Simulation summary

Q: What does RPBE give for Mg₂SSe (11-20) in #166 (5.6 Å slab)?
A: The ionization potential is 4.36 eV.

Q: What does r2SCAN give for the (101) face of cupric oxide (CuO) in #131 (7.6 Å slab)?
A: The density of states within about 0.2 eV of the Fermi level is 0.676 states/eV per atom.